Computed values

formula	space group	case	measured	method	remark	result
Co3Fe2NiO8	R-3m, no. 166	-	-	DFT (PBE)	doubtful	enthalpy of formation -1.09 eV/atom
ordered Ga0.5Al0.5	R-3m, no. 166	-	-	PET-OMat-S (machine-learned potential)	-	enthalpy of formation 0.04 eV/atom
galena (PbS)	Fm-3m	(110) surface, 14.6 Å film	bulk PbS (rocksalt, Fm-3m): smallest direct gap 0.41 eV (300 K, direct)	hybrid DFT (HSE06)	-	theoretical E_g (direct) 0.436 eV
MoRu	Pm-3m, no. 221	-	-	DFT (r2SCAN)	doubtful	volume per atom 14.9 Å^3/atom
AlCl3	C2/m	sheet, 3 layers	-	PBE0@PBE	-	electron affinity (EA) 1.62 eV
FeIr3	Pm-3m, no. 221	-	-	DFT (PBEsol)	doubtful	N(E) within ~0.2 eV of E_F 1.103 states/eV per atom; avg. Fermi velocity v_F 5.188 10⁵ m/s
AsB2N	C2/m, no. 12	-	-	vdW-DF-cx	-	N(E) within ~0.4 eV of E_F 0.143 states/eV per atom
MgZnO2	Pm	Sb substituting for Mg (site 3 of 3), 1 in 6	-	SevenNet-l3i5 (machine-learned potential)	-	ΔE_sub 4.89 eV
ordered Hf0.5Zr0.5S2	C2/m, no. 12	isolated sheet, 1 layer thick	-	r2SCAN+D3(BJ)	-	cleavage energy E_cl 0.33 J/m^2
Ag2GeS3	Cmc2_1, no. 36	(010)-oriented surface, d_slab = 3.5 Å	-	HSE06@PBE	-	electron affinity (EA) 3.65 eV
rhodium	-	thin film exposing the (311) face, thickness ~11 Å, Ru replacing the outermost Rh atoms	-	DFT (PBE)	-	N(E) within ~0.2 eV of E_F 1.553 states/eV per atom
HfO4W	Pc, no. 7	-	-	DFT (LDA)	-	N(E) within ~0.4 eV of E_F 0.365 states/eV per atom
Li2SnN2	P-3m1	(11-20) surface, 6.5 Å film	-	DFT (r2SCAN)	-	electron affinity (EA) 3.39 eV
alpha-tungsten	-	(111)-oriented surface, d_slab = 4.6 Å	W (Im-3m): mean surface energy 2.9 J/m² (crystal-vapor)	DFT (PBEsol)	-	specific surface energy 3.87 J/m^2
ordered Hf0.5Zr0.5Se2	-	isolated sheet	-	PET-MAD-S 1.6+D3(BJ) (machine-learned potential)	-	enthalpy of formation -1.48 eV/atom
Mo2N4TaW	P3m1, no. 156	-	-	DFT (PBE)	-	N(E) within ~0.4 eV of E_F 0.675 states/eV per atom